First-principles data

Within r²SCAN, trigonal In2NTi6 in P-3m1, No. 164 (3 GPa) is found to have a lattice parameter a of 5.883 Å, a cell length c of 4.765 Å, a D_calc of 6.173 g/cm3, a mean nearest-neighbour distance of 2.263 Å, a d_min(Ti–first shell) of 2.072 Å and a maximum first-shell bond length around titanium of 2.072 Å.
Within HSE06, NbMo8 in I4/mmm (-1% biaxial strain in the (001) plane) is found to have a computed E_gap of 0.0 eV.